GaAs(110) (clean surface), surface As atom (bonded to 3 Ga, and to W of the adsorbate; 0.3 Å below the adsorbate-free surface's top heavy atom) beside the adsorbed product of the step WF6 → WF5* + F*, adsorption density 0.74 nm⁻² by r²SCAN ΔSCF on r²SCAN+rVV10 geometries (remark: its lab check passed, but had no case like this; the product may have lower forms; less sure, as electrons probably drifted into a level that the hole pulls down) -> E_B(As 3d5/2) − E_B(substrate As 3d5/2) 0.22 eV, final-state relaxation term in BE(As 3d5/2) − BE(substrate As 3d5/2) 0.09 eV